At the rev-vdW-DF2 level, an atomically thin sheet of MoSeTe (P$\bar{3}$m1, No. 164) (thickness of 3 layers) shows an average nearest-neighbor distance of 2.612 Å, a thickness between the outermost atoms of 17.12 Å and an average interlayer distance d of 6.812 Å.

At the PBE level, the (0 1 0) surface plane of CoAgCu (P2$_{1}$/m, No. 11) (6.7 Å slab) shows an average nearest-neighbor distance of 2.456 Å, a film thickness t from the outermost nuclear positions of 5.770 Å and a shortest interatomic distance of 2.246 Å.

According to PBEsol, the (11$\bar{2}$0) surface plane of ordered Ba$_{0.5}$Ca$_{0.5}$F$_{2}$ (R$\bar{3}$m, No. 166) (6.2 Å slab) has an average nearest-neighbor distance of 2.360 Å, a film thickness t from the outermost nuclear positions of 4.286 Å and a shortest interatomic distance of 2.246 Å.

At the PBE level, the (100) surface of Ge5C (Imm2) (5.7 Å film) shows an average nearest-neighbor distance of 2.163 Å, a film thickness t from the outermost nuclear positions of 4.755 Å and a shortest interatomic distance of 1.914 Å.